wurtzite AlN in P63mc, B on Al's site next to Mg on Al's site, charge 0, Cs symmetry by r2SCAN -> bond length B-N (the shortest at the defect) 1.471 Å, net spin moment 1 μB